Within LAK on r²SCAN geometries, a Zn atom (bonded to 4 O; 3.78 Å from the defect) at an O vacancy (charge +2; the missing O was bonded to 4 Zn; nearest metals Zn at 1.9 Å, Zn at 1.9 Å, Zn at 2.1 Å, Zn at 2.3 Å and Zn at 3.4 Å) in In-Zn-O in the amorphous phase (In:Zn at. ratio 1:5) (remark: such values missed their lab check; a learned potential made the glass; includes a lasting rearrangement of the glass) is found to have a quadrupole coupling C_Q of ⁶⁷Zn of 20.3 MHz.

Within PBEsol, a (111) superlattice composed of the perovskites SrTiO3 and CaHfO3 (3/1 period, free-standing, rhombohedral R3, a_pc ≤ b_pc ≤ c_pc) (remark: the same calculation in r2SCAN+rVV10 missed its lab check; the cell is polar, so this may be a frozen ferroelectric's response; omits the quantum motion that keeps real SrTiO3 non-polar) is found to have a soft-mode share of the ionic permittivity along a of 0.38 and a soft-mode share of the ionic permittivity along c of 0.38.

A Si atom (in C6H18N3Si; bonded to H and 3 N, and to N of the surface) of reacted SiH(NMe2)3 (split into C6H18N3Si (on N and Si) and H (on N)) on pristine β-Si3N4(0001) (at a coverage of 0.67/nm²) was studied in PBEsol ΔSCF on r²SCAN+rVV10 geometries (remark: not checked against measurements; the surface is metastable, as it has a lower form; other products may be lower), where its core-level Si 2p3/2 binding-energy shift (relative to Si bonded to H and 3 N in gaseous SiH(NMe2)3) equals 1.21 eV.

A vanadium-for-Zn substitution in B4 ZnO (spin-polarized, total moment 1 μB at charge state +2 and 2 μB at charge state +1) was studied in HISS (remark: such barriers missed their lab check, and real ones can be far lower), where its classical capture barrier from the configuration-coordinate curves (electron capture at charge +2) equals 0.08 eV, its Marcus capture barrier (electron capture at charge +2) equals 0.09 eV, its classical capture barrier from the configuration-coordinate curves (hole capture at charge +1) equals 0.01 eV and its Marcus capture barrier (hole capture at charge +1) equals 0.01 eV.

Within r²SCAN on HSE06 geometries, Ca_Hf-Zr_Hf in monoclinic HfO2 (charge -1, spin 1/2, about C1 symmetry, nucleus: O with 1 O at 2.13 Å and 4 Hf at 2.21 to 2.34 Å, 2.13 Å from the atom with the most spin) (remark: this charge is never the stable one) is found to have a quadrupole coupling eQVzz/h of ¹⁷O of -5.53 MHz and a net spin on the atom (in its Voronoi cell) of 0.348 electrons.

Within r²SCAN+rVV10 on rescaled rev-vdW-DF2 geometries, subsurface P_i at the Si/Ti-terminated C54-TiSi2(131) surface (axis order a < b < c, 1.4 P·nm⁻², most stable site in the 2.15–4.3 Å subsurface region) (remark: the same calculation in rev-vdW-DF2 missed its lab check on pure metals; metastable, as a structure with a displaced host atom lies over 1 eV lower) is found to have an absorption energy (P taken from gaseous PH3 minus 3/2 H2, negative if exothermic) of 2.64 eV and an energy relative to P on the surface of 4.39 eV.

Within rev-vdW-DF2 on r²SCAN+rVV10 geometries, the reaction Ga-O + NH3 → Ga-NH2 + H-O of one molecule with one Ga-O bond in vitreous Ga2O3 (one bond selected for low E_TS, r = 1.78 Å, CN(attacked Ga) = 4 O, CN(leaving O) = 2 Ga, θ(Ga–O–Ga) = 140°) (remark: barely checked against measurements; a learned potential made the glass; other bonds change too; probably about 0.2 eV too low, to judge by coupled cluster on molecules; the search is unsure in glasses with a metal; the attacked bond doesn't fully break) is found to have a transition-state energy (relative to the free gas and the empty glass) of 0.48 eV and an activation barrier (from the molecule's lowest state beside the bond) of 0.42 eV.

Within rev-vdW-DF2, H loss from SiH3N(CH3)2* to give SiH2N(CH3)2* and H* on the Si-terminated (10-12) facet of TaSi2 already carrying 11.8 Si adatoms per nm² (surface cell area 1.53 nm²) (remark: this method missed its lab check on clean surfaces' barriers; the saddle has no imaginary mode on a rigid slab) is found to have an activation barrier from the adsorbed reactant of 0.62 eV and an energy of the transition state relative to the gas-phase reactant of -0.46 eV.

Within harmonic transition-state theory on RPBE//rev-vdW-DF2, SiH4* dissociation to SiH3* + H* on the (112) face of Si-terminated tetragonal MoSi2 carrying 2.4 (CH3)3CN per nm² (surface cell area 1.65 nm²) is found to have a log10 of the backward rate constant in s⁻¹ (300 °C, per site at unit coverages) of -2.4 and a log10 of the reaction probability per collision from the gas (300 °C, if the layer doesn't block it) of -17.0.

a (001) superlattice of perovskite BaTiO3 and BaZrO3 (1 and 1 cation planes in turn, stress-free, space group Amm2, pseudocubic axes a ≤ b, single domain at 0 K and fixed strain) was studied in PBEsol (remark: the same calculation in r2SCAN+rVV10 missed its lab check; the cell is polar, so this may be a frozen ferroelectric's response; its symmetry isn't settled), where its lowest principal static permittivity equals 31.0, its middle principal static permittivity equals 38.7 and its highest principal static permittivity equals 63.0.

the splitting of surface-bound Al(CH3)2Cl into surface-bound Al(CH3)2 and Cl on the Al/Ni-terminated (110) face of NiAl already carrying 22.4 adsorbed nickel atoms per square nanometer (surface cell area 0.94 nm²) was studied in rev-vdW-DF2 (remark: the surface itself rearranges; the layer rearranges into a higher form than its reference, and a lower one may exist), where its Al-Cl distance in the transition state (breaking bond) equals 2.62 Å, its magnitude of the transition state's imaginary frequency (rigid slab) equals 79 cm-1, its net Bader charge on the adsorbate in the transition state equals 0.37 e and its zero-point correction to the forward barrier equals 0.00 eV.

The Cu-O pair (Cu on Ir's site and O off-centre on a vacant Ir site) in Ir (space group Fm-3m) (108-site supercell, 4.85 Å apart, on lattice sites 4.72 Å apart, sharing no host neighbours, O beside 3 Ir) was studied in r2SCAN (remark: this method missed its lab check on indium's pairs in Cu and Ag; may include binding to the vacancy beside O), where its binding energy (positive if they attract) equals 0.034 eV.

N_O in anatase TiO2 (N↑ − N↓ equivalent to 1 μB at q = +2 and 0 μB at q = +1, higher-lying local minimum at q = +2) was studied in r2SCAN (remark: one charge is never the lowest (negative U); such values missed their lab check), where its relaxation energy (charge +2, from the geometry of charge +1) equals 1.17 eV, its Huang Rhys factor (charge +2, from the geometry of charge +1) equals 29, its effective phonon energy (charge +2, along the +2/+1 configuration coordinate) equals 35 meV, its relaxation energy (charge +1, from the geometry of charge +2) equals 1.07 eV, its Huang Rhys factor (charge +1, from the geometry of charge +2) equals 27 and its effective phonon energy (charge +1, along the +2/+1 configuration coordinate) equals 34 meV.

Within transition-state theory with Eckart tunneling on PBE0-D3(BJ)//ωB97X-D3(BJ), the reaction of RuF5 with CH3CH2OH to form Ru(CH3CH2O)F4 and HF in the gas phase (remark: the same calculation in ωB97M-V missed its lab check on rates; in ωB97M-V at 300 °C it's limited by collisions, so only an upper bound; overstated, as the saddle lies below the reactants) is found to have a log10 of the rate constant in cm³ molecule⁻¹ s⁻¹ (100 °C, high-pressure limit) of -9.4, a log10 of the rate constant in cm³ molecule⁻¹ s⁻¹ (200 °C, high-pressure limit) of -9.4, a log10 of the rate constant in cm³ molecule⁻¹ s⁻¹ (300 °C, high-pressure limit) of -9.4 and a log10 of the rate constant in cm³ molecule⁻¹ s⁻¹ (400 °C, high-pressure limit) of -9.3.

anatase TiO2 (I41/amd) with Ce on 1.56% of the Ti sites (4.6×10²⁰ cm⁻³) (periodic array of neutral dopants, at the undoped r2SCAN lattice, no spin-orbit coupling) was studied in TASK on r²SCAN geometries (remark: the same calculation in HSE06 missed its lab check), where its theoretical change in the band gap on doping (between the host-like band edges) equals 0.024 eV.

the transition state for the gas-phase ligand-exchange reaction ZrH2F2 + SiH4 → ZrH3F + SiH3F (on the singlet surface) was studied in ωB97X-D3(BJ), where its Si-F distance (forming bond) equals 1.80 Å and its Si-F Mayer bond order (forming bond) equals 0.65.